Computed values

NTiZr (space group C2/m, no. 12), (010) face, 7.9 Å film; r2SCAN; mean distance to the nearest neighbour 2.046 Å; distance between the film's outermost nuclei 6.261 Å; shortest distance between two atoms 1.933 Å